CaTb3Mn4O12 in Pm
functional: r²SCAN
remark: 4f moments left out
net moment: 0.75 μB per atom